## HfZrN2 [P-6m2]
PW91 results
volume per atom: 11.9 Å^3/atom

## Au1 Ga1 Se1 Te1 [P6̄m2, hexagonal]
PBE+D3 results
E_f: -0.04 eV/atom

## HfTi2 [C2/m]
LDA results
density of electronic states g(E) within roughly 0.2 eV on either side of the Fermi level: 1.157 states/eV per atom

## Ag1 Cr1 Se1 Te1 [R3m, rhombohedral], biaxial ε∥ = +3%, (0001) plane
LDA results
highest spin moment of any atom: 2.850 μ_B
avg. in-plane stress (+ = tension): 2.628 GPa